First-principles data

compound	system	theory	remark	result
NHN* dissociation to NH* + N* at the (211) surface of rhodium	-	optB88-vdW//rev-vdW-DF2	not checked against measurements	ΔEr (each adsorbed species calculated separately) -0.94 eV
pristine Ru(0001)	reaction [C4H9S]* + AlMe3 → Me* + [C4H9S]AlMe2* (AlMe3 = trimethylaluminium) at a full inhibitor layer of butanethiol (bound by BuSH → C4H9S* + ½ H2; 5.7 per nm²), less one molecule per cell,, cell footprint 1.57 nm²	r²SCAN+rVV10	not checked against measurements; the separated products may be too high	reaction energy to the fully separated products, referenced to the separated reactants 1.24 eV
the reaction Si(CH3)2(N(C(CH3)(NCH(CH3)2))(CH(CH3)2))* → Si(CH3)(N(C(CH3)(NCH(CH3)2))(CH(CH3)2))* + CH3* on Cu(111)	-	r²SCAN+rVV10//rev-vdW-DF2	not checked against measurements	ΔEr (each adsorbed species calculated separately) 0.69 eV
reaction TiCp(NH)Cl* → TiCpNCl* + H* on N/Ti-terminated TiN(100)	-	r²SCAN+rVV10//rev-vdW-DF2	this method puts whole depositions too far uphill	ΔEr (each adsorbed species calculated separately) 0.83 eV
surface reaction CO2_ads → CO_ads + O_ads on NiSi(111), Ni/Si termination	-	RPBE//rev-vdW-DF2	not checked against measurements	ΔEr (each adsorbed species calculated separately) -0.59 eV
Pt(111) with 3.7 F/nm² on the terrace	etch step *PtF3 + *F → PtF4(g) (the Pt is an adatom, and takes F from the terrace), simulation cell with a 1.07 nm² cross-section parallel to the surface	rev-vdW-DF2//r²SCAN+rVV10	not checked against measurements; its electronic state is in doubt; the open-shell product is less sure	ΔEr for forming the separated products 2.10 eV; energy to desorb the gaseous product 2.07 eV; desorption energy of the gas-phase product from its most stable adsorbed configuration found 2.31 eV
hydrogen transfer from adsorbed CH2CHC to the Si-terminated (10-11) surface of hexagonal MoSi2 to form adsorbed CHCHC	-	rev-vdW-DF2	not checked against measurements	ΔEr (each adsorbed species calculated separately) -0.31 eV
non-crystalline SiO2 with 4.1 surface OH groups per square nanometer	reaction O-H* + HfCp(NMe2)3 → O-Hf(C5H5)(NMe2)2* + HNMe2 (HfCp(NMe2)3 = (cyclopentadienyl)tris(dimethylamido)hafnium) at a full inhibitor layer of benzotriazole (bound by benzotriazole + OH* → C6H4N3* + H2O; 2.1 per nm²), cell footprint 1.45 nm²	HSE06-D3(BJ)//r²SCAN+rVV10	not checked against measurements; one patch of a glass that a learned potential made; the slab has a lower form	reaction energy with the products still adsorbed, referenced to the separated reactants -1.74 eV; reaction energy to the fully separated products, referenced to the separated reactants -1.47 eV
decomposition of CH3CHNCH3* to CH3CNCH3* and H* on the Sc/Si-terminated (010) surface of ScSi indexed with c < a < b	-	rev-vdW-DF2	not checked against measurements; the program warned about an electronic state	ΔEr (each adsorbed species calculated separately) 0.00 eV
reaction of adsorbed Al(N(CH3)2)3 with adsorbed IrF6 to give adsorbed Al(N(CH3)2)3F and IrF5 on the Al/Ir-terminated (110) surface of IrAl	-	RPBE//rev-vdW-DF2	this method puts whole depositions too far uphill; the surface itself rearranges	ΔEr (each adsorbed species calculated separately) -2.24 eV
*AlCl2F → *AlCl2 + *F on Al3Ta(110) (Al-terminated)	-	rev-vdW-DF2	this method puts whole depositions too far uphill	ΔEr (each adsorbed species calculated separately) 0.73 eV
formation of CH* and an adsorbed nitrogen atom from HCN* on silicon-terminated C49-type TiSi2(021) (Miller indices for a < c < b)	-	RPBE//rev-vdW-DF2	not checked against measurements	ΔEr (each adsorbed species calculated separately) -1.08 eV